Simulation summary

Task: estimate the AMSET without the carriers' screening of phonons (r²SCAN's bands fitted to HSE06's, with spin-orbit coupling) result for scandium oxysulfide (Sc2O2S) (space group P63/mmc).
Answer: relative contribution of polar optical phonons to hole scattering in the pure crystal at 600 K 90 %, AMSET p-type PF_best/PF_worst at 600 K and the optimal doping for the best axis 36.8, (S²σ)_max for hole doping along the highest-PF axis (AMSET, T = 600 K) 11.3 μW/(cm K²), σ (p = 10¹⁹ cm⁻³, 600 K, AMSET) 10 S/cm and hole drift mobility μ computed using AMSET at a carrier density of 10¹⁹ cm⁻³ and 600 K 6 cm² V⁻¹ s⁻¹

Q: What does PBEsol give for ZrHf4N5 (space group I4/m)?
A: The mass density is 12.66 g/cm³, the ΔE vs. competing phases is 22 meV per atom and the density of states at the Fermi energy is 0.31 per eV per atom.

Task: estimate the r²SCAN result for Bi2Au6Ca (space group P3m1).
Answer: red-green coordinate a* minus yellow-blue coordinate b* -3.8

Task: estimate the r²SCAN+rVV10, with independent particles result for Sc4IrTe (space group Pnma).
Answer: thin-film extinction coefficient (k) at λ = 365 nm 2.04 and n_film(365 nm) 2.95